With RPA@r²SCAN, we obtain for LaZrCo2Ge2 (space group P-3m1) a formation enthalpy of -0.63 eV atom⁻¹.